Simulation summary

RhCu$_{8}$ [I4/mmm, No. 139] / HSE06 hybrid DFT / E$_{f}$: 0.00 eV/atom
ordered Ga$_{2.5}$Al$_{0.5}$N$_{2}$Sb [Pmm2, No. 25] / HSE06 hybrid DFT / E$_{f}$: -0.15 eV/atom
CaLuZn [I4mm, No. 107] / rMS-RPBEl / E$_{f}$: -0.12 eV/atom
Be3Cd2Zn2Se7 [R3m] / DFT (PBEsol) / E$_{f}$: -0.61 eV/atom
LiTiRuP [F-43m] / optPBE-vdW / E$_{f}$: -0.66 eV/atom
ordered In$_{1.5}$Al$_{0.5}$S$_{3}$ [R3, No. 146] / HSE06 hybrid DFT / E$_{f}$: -0.77 eV/atom
NiCuS2 [P-4m2] / rVV10 / E$_{f}$: -0.22 eV/atom
Ba$_{2}$Y$_{2}$Zn$_{3}$Ag$_{5}$ [P1, No. 1] / DFT (PBEsol) / E$_{f}$: -0.23 eV/atom
MgZr3 [P63/mmc] / SG4 / E$_{f}$: 0.04 eV/atom
ordered Rb$_{0.5}$K$_{0.5}$Ba$_{0.5}$Sr$_{0.5}$Cl$_{3}$ [R3, No. 146] / r2SCAN meta-GGA / E$_{f}$: -2.59 eV/atom
Sn3Si2 [I41/amd] / MACE-MPA-0 (machine-learned potential) / E$_{f}$: 0.13 eV/atom
BaZn$_{4}$Ge$_{2}$Si [P4/mmm, No. 123] / PBEsol+D3(BJ) (remark: doubtful: it includes the strain energy of another functional's geometry) / E$_{f}$: -0.25 eV/atom